DFT results

formula  space group  system  method  remark  defect–dislocation binding energy at EF = EV + 0.49 eV, positive for attraction [eV]  defect–dislocation binding energy at EF = EV + 0.99 eV, positive for attraction [eV]
InP  #216  As_P at the P core of the 30° Shockley partial dislocation, Burgers vector 1/6⟨112⟩, line along ⟨110⟩, glide plane (111), core structure: glide set, with its core atoms paired along the line, one defect per 16.7 Å of line  DFT (r2SCAN)  this method missed its lab check in Si  0.09  0.11